Simulation summary

[r2SCAN+rVV10] 8-formula-unit BaTiO3 perovskite supercell with 2 Nd substituted for Ba and 2 Al for Ti, Cm (No. 8), one SQS, σij = 0 (remark: not checked against measurements; 4f levels left out): share of O in the valence band edge = 0.98, share of Ti in the conduction band edge = 0.93, share of O in the conduction band edge = 0.06
[r2SCAN+rVV10] perovskite CaTiO3 with 2 Gd for Ca and 1 Ca vacancy in 8 formula units, lowest arrangement found, stress-free, space group Pm (remark: not checked against measurements; 4f levels left out): share of O in the valence band edge = 0.95, share of Ti in the conduction band edge = 0.93, share of O in the conduction band edge = 0.05